Calculated properties

formula & space group & experiment & functional & remark & E$_f$ [eV atom⁻¹] \\
\hline
Ru2Ga & P63/mmc & - & LDA & doubtful: it includes the strain energy of another functional's geometry & 0.1 \\
Ba$_2$O$_6$TiZr & #99 & - & revPBE & doubtful: it includes the strain energy of another functional's geometry & -3.0 \\
Li2TaVO6 & R-3 & - & GGA-PBE & - & -2.5 \\
Mn3Ag2Cu5 & P4/mmm & - & LDA & doubtful: it includes the strain energy of another functional's geometry & 0.3 \\
Hg$_4$SSe$_2$Te & #156 & - & AM05 & doubtful: it includes the strain energy of another functional's geometry & -0.2 \\
O$_5$PbW & #38 & - & LAK & doubtful: it includes the strain energy of another functional's geometry & -1.7 \\
N$_5$Nb$_2$TaTi$_2$ & #12 & - & SevenNet-l3i5 (machine-learned potential) & - & -1.3 \\
C$_2$TaTi$_3$ & #194 & - & GGA-PBEsol & - & -0.6 \\
TeZn & #160 & TeZn (cubic, F-43m): formation enthalpy = -120 kJ/mol & PET-OMat-S (machine-learned potential) & - & -0.5 \\
AsS$_4$Ta & #65 & - & GGA-PBEsol & - & -0.5 \\
Mo$_3$N$_4$W & #42 & - & MACE-MPA-0 (machine-learned potential) & - & -0.3 \\
Mo$_3$N$_4$Zr & #12 & - & PET-OMat-S (machine-learned potential) & - & -0.6 \\